DFT results

formula  space group  system  functional  remark  result
indium monobismuthide (InBi)  P4/nmm, No. 129  (100) face, 7.3 Å thick film  PBEsol  -  surface energy 0.5 J/m²
SrZr2Pt2  I4/mmm  neutral Pt vacancy, 25-atom cell, from the pure elements  r2SCAN+rVV10  -  formation energy E$_{f}$ 5.0 eV
CuNiSc  Cmcm, No. 63  (100) face, 7.9 Å thick film  LDA  doubtful: it includes the strain energy of another functional's geometry  surface energy 2.2 J/m²
AlInN$_{4}$Y$_{2}$  Pm, No. 6  neutral missing indium atom, cell size N$_{atoms}$ = 32  HSEsol  doubtful  calculated max. energy gap near E$_{F}$ 0.931 eV
F$_{3}$InTl  I4/mmm, No. 139  (101) face, 12.7 Å thick film  PBEsol  -  surface energy 0.5 J/m²
CrInO$_{2}$  R$\bar{3}$m, No. 166  thallium-on-indium substitution, 1/7 substitution  LDA  doubtful: it includes the strain energy of another functional's geometry  energy of substitution 0.6 eV
MgTiPt6  P4/mmm  neutral Pt-on-Mg antisite, 32-atom cell  r2SCAN  -  density of electronic states g(E) within roughly 0.4 eV on either side of the Fermi level 0.704 states/eV per atom
MnPt3O8  R-3m  sheet, 2 layers  LDA  not the ground state  energy of cleavage 0.2 J/m²
AlCa$_{6}$Zn  C2/m, No. 12  neutral interstitial zinc, cell size N$_{atoms}$ = 32  HSE06  -  density of electronic states g(E) within roughly 0.4 eV on either side of the Fermi level 0.610 states/eV per atom
tristrontium aluminate (Sr$_{3}$Al$_{2}$O$_{6}$)  I4/mmm, No. 139  -  HSE06  -  a 3.744 angstrom; lattice parameter c 20.16 angstrom
Mo$_{2}$Si$_{4}$Ta  Amm2, No. 38  -  rMS-RPBEl  doubtful: it includes the strain energy of another functional's geometry  ΔH$_{mix}$ relative to Mo$_{3}$Si$_{4}$ (I4/mmm) and Ta$_{3}$Si$_{4}$ (I4/mmm) -0.556 meV atom⁻¹
arsenopyrite-type iridium dinitride  -  aluminum-on-nitrogen substitution (site 1 of 2), 1/24 substitution  HSE06  -  calculated max. energy gap near E$_{F}$ 0.782 eV; calculated E$_{LUMO}$ − E$_{HOMO}$ 0.782 eV